Formula; Case; Method; Remark; Result
(110) 180° domain wall in orthorhombic Pca21 ZrO₂; a twin that exchanges a and b, by the operation (b,a,-c); DFT (PBEsol); not checked against measurements; "wall energy 466.6 mJ/m²; barrier for the whole wall to move one step (with oxygen staying in its cation tetrahedron) 38.2 mJ/m²; change in polarization across the wall (with oxygen staying in its cation tetrahedron) 108.8 μC/cm²"
the 180° domain wall on (010) in polar orthorhombic (Pca21) HfO2; with the tetragonal pattern kept and the polar layers in register, strained across the polar axis by +3% along a and 0% along b; r²SCAN+rVV10; "not checked against measurements; the functionals may have ended in unlike forms of the wall"; wall energy 343 mJ/m²